DFT results

tetragonal MoTiN2 (space group P4/mmm, no. 123) by DFT (PBEsol) (remark: without LO-TO splitting) -> maximum zone-center phonon frequency (no LO-TO splitting) 519 cm^-1
tetragonal InScYN3 (space group I4mm, no. 107) by MACE-MPA-0 (machine-learned potential) -> formation energy -1.09 eV/atom
cubic PbTiO3 (space group Pm-3m) by PET-MAD-S 1.6 (machine-learned potential) -> G_VRH 96.42 GPa, E_Hill 244.6 GPa, single-crystal elastic constant C11 294.0 GPa, single-crystal elastic constant C12 117.0 GPa, single-crystal elastic constant C44 102.1 GPa, VRH Poisson's ratio 0.268 [measured: C11 234 GPa (cubic paraelectric, 783 K), C44 62 GPa (cubic paraelectric, 783 K); PbTiO3 (P4mm): Young's modulus 81 GPa (298 K); PbTiO3 (phase not stated): Poisson's ratio 0.2 (approximate, ceramic with PbTiO3 main phase)]
CuPt-type GaInAs2 by CHGNet 0.3.0 (machine-learned potential) -> volume per atom 26.6 A^3/atom
TiReS2Se2 (space group Pm), -2% biaxial strain in the (001) plane by PBE+D3(BJ) -> average DOS within approximately ±0.4 eV of the Fermi level 0.434 states/eV per atom, strain energy 8.860 meV atom⁻¹, mean in-plane stress (negative in compression) -3.692 GPa
orthorhombic SnSi7 (space group Amm2, no. 38) by HSE06@PBE -> calculated E_gap 0.72 eV
monoclinic SbGaNP (space group Pm, no. 6) by DFT (PBEsol) -> average DOS within approximately ±0.2 eV of the Fermi level 0.118 states/eV per atom
monoclinic Ga3InN4 (space group Cm, no. 8), (100)-plane biaxial strain: +3% by PET-OMAD-S+D3(BJ) (machine-learned potential) -> volume per atom 12.7 A^3/atom
monoclinic Pd2PtHfGe2 (space group P2/m, no. 10) by PET-OMAD-S (machine-learned potential) -> G_VRH 30.28 GPa, E_Hill 85.22 GPa
brookite TiO2, +1% equibiaxial strain in (001), other strain components zero by RPBE -> harmonic average of the effective mass of holes over crystal directions 1.546 m0 [measured: unstrained TiO2 (anatase, I41/amd): hole mass 0.8 m_e]
rutile TaO2 (space group P42/mnm, no. 136), P = 6 GPa by DFT (r2SCAN) -> average DOS within approximately ±0.2 eV of the Fermi level 0.364 states/eV per atom
BaZnF4 (space group Cmc21) by DFT (PBEsol) -> wavenumber of the lowest-lying optical phonon at the Brillouin zone centre (negative if imaginary) 49.45 cm^-1, average ε∞ 2.567, orientationally averaged refractive index in the long-wavelength limit 1.602 [measured: refractive index 1.499 (at 1060 nm, least principal value)]
BaTiO2S (space group Pm) by DFT (r2SCAN) -> calculated E_gap 2.05 eV
monoclinic MoWSSe3 (space group Cm, no. 8), -2.4% equibiaxial strain in (100), other strain components zero by PBE+D3(BJ) (remark: doubtful) -> electron effective mass m* 0.43 m0
tetragonal Ti2HfN3 (space group I4/mmm, no. 139) by DFT (PBEsol) -> formation energy -1.94 eV/atom
monoclinic Co4Fe7Mo6C5 (space group C2/m, no. 12) by DFT (PBE) -> formation energy -0.01 eV/atom